Compound; Symmetry; System; Functional; Remark; Formation enthalpy [eV]
Ga₃AgAu₄Sr₂; C222; neutral Ag_Au (site 1 of 3), 30-atom cell, from the pure elements; r2SCAN+SOC; doubtful: it includes the strain energy of another functional's geometry; 0.60
Ni₉PdCo₃Fe₃; Pm; neutral V_Co (next to 1 Co, 2 Fe, 7 Ni and 2 Pd), 32-atom cell, from the pure elements; MACE-MPA-0 (machine-learned potential); -; 1.13
PtRhMg₆; C2/m; neutral Mg_Rh, 32-atom cell, from the pure elements; HSE06 hybrid DFT; doubtful: it includes the strain energy of another functional's geometry; 1.67
Cd₃SeTe₂; P2; neutral V_Te (site 3 of 3), 24-atom cell, from the pure elements; r2SCAN+rVV10; doubtful: it includes the strain energy of another functional's geometry; 2.80
InScYN₃; Imm2; neutral V_In, 30-atom cell, from the pure elements; GGA-PBEsol; -; 4.91
Ba4BiP; P4/mmm; neutral Bi vacancy, 24-atom cell, from the pure elements; WC; doubtful: it includes the strain energy of another functional's geometry; 4.45
Ca₃Ba₃As₂P₄; P-62m; neutral Oᵢ, 36-atom cell, from the pure elements; SevenNet-l3i5 (machine-learned potential); -; -2.92
CuSrP; P-6m2; neutral V_P, 24-atom cell, from the pure elements; HSE06 hybrid DFT; doubtful: it includes the strain energy of another functional's geometry; 3.73
LaGe₃; R-3m; neutral Heᵢ, 48-atom cell, Ge-rich; AM05; doubtful: it includes the strain energy of another functional's geometry; 2.27
Al₁₀Nb₃Ti₃; Cmmm; neutral Ti_Al (next to 8 Al and 4 Nb), 32-atom cell, from the pure elements; MACE-MPA-0 (machine-learned potential); -; 0.02
Al₂MnTi; P4/mmm; neutral V_Ti, 32-atom cell, from the pure elements; MACE-MPA-0 (machine-learned potential); -; 1.99
Rh₃WMg₂; P4/mmm; neutral V_Mg, 24-atom cell, from the pure elements; r2SCAN+rVV10; doubtful: it includes the strain energy of another functional's geometry; 2.89
Ni₄TiHf₂Ge₄; Immm; neutral Ge_Ni, 33-atom cell, from the pure elements; r2SCAN meta-GGA; -; 2.55
Pb4SnS5; C2/m; neutral S vacancy (site 3 of 3), 30-atom cell, from the pure elements; vdW-DF3-opt1; doubtful: it includes the strain energy of another functional's geometry; 2.40
Ca2YAgSe4; P2/m; neutral Ca vacancy (site 2 of 2), 32-atom cell, from the pure elements; AM05; doubtful: it includes the strain energy of another functional's geometry; 4.78
Cu₃TiS₄; I-42m; neutral V_Cu (site 2 of 2), 32-atom cell, from the pure elements; r2SCAN meta-GGA; -; 1.55